r²SCAN+D3(BJ) gives a silicon substitutional on arsenic (site 1 of 3) in orthorhombic In₈N₃As₅ (space group Pmm2) (site fraction 1/10) a substitution energy of 1.67 eV.
r²SCAN gives a gallium substitutional on zinc (site 1 of 2) in tetragonal Zn₃CdS₄ (space group P4̄m2) (site fraction 1/12) a substitution energy of 1.69 eV.